DFT results

We ran r2SCAN on Ni on Si's site in diamond cubic Si (Fd-3m) (remark: may be far off, from a poor partition) and found that its net atomic charge of Ni from Bader analysis, defect charge state 0 is -0.63 e and its net atomic charge of Ni from Bader analysis, defect charge state -1 is -0.67 e.

We ran r2SCAN on Ni on B's site in zinc-blende BP (F-43m) (remark: this charge state isn't settled) and found that its net atomic charge of Ni from Bader analysis, defect charge state -1 is -0.07 e.

We ran r2SCAN+rVV10 on a top Ni atom (originally bonded to 5 F) on NiF$_{2}$(110) (simulation cell with a 1.20 nm² cross-section parallel to the surface) and found that its Bader charge of the Ni atom is 1.47 e and its shortest Ni–surface bond length is 1.94 Å.

We ran r2SCAN on a Ni interstitial (Ni$_\text{i}$) in ferroelectric lithium tantalate (R3c) and found that its net atomic charge of Ni from Bader analysis, defect charge state +4 is 1.50 e, its net atomic charge of Ni from Bader analysis, defect charge state +3 is 1.37 e, its net atomic charge of Ni from Bader analysis, defect charge state +2 is 1.22 e and its net atomic charge of Ni from Bader analysis, defect charge state 0 is 0.32 e.

When a Ni-for-Zr substitution (NiZr) in m-zirconium dioxide is calculated with r2SCAN, the net atomic charge of Ni from Bader analysis, defect charge state +2 is 1.59 e, the net atomic charge of Ni from Bader analysis, defect charge state 0 is 1.56 e, the net atomic charge of Ni from Bader analysis, defect charge state -1 is 1.47 e, the net atomic charge of Ni from Bader analysis, defect charge state -2 is 1.33 e and the net atomic charge of Ni from Bader analysis, defect charge state -3 is 0.83 e.

We ran r2SCAN on a Ni interstitial (Ni$_\text{i}$) in zinc-blende aluminum arsenide and found that its net atomic charge of Ni from Bader analysis, defect charge state +1 is -0.10 e and its net atomic charge of Ni from Bader analysis, defect charge state 0 is -0.39 e.

When a top Ni atom (originally bonded to 5 O) carrying 2 Me2amd (the surface has 2 H on its O atoms; Me2amd = N,N'-dimethylacetamidinate) on clean NiO(100) surface (simulation cell with a 1.38 nm² cross-section parallel to the surface) is calculated with r2SCAN+rVV10 (remark: crowded by its periodic images), the Bader charge of the Ni atom is 1.11 e, the total ligand charge by Bader partitioning is -1.11 e, the outward displacement of the Ni atom is 1.09 Å, the shortest Ni–surface bond length is 1.92 Å and the number of bonds still linking the Ni atom to the surface is 2.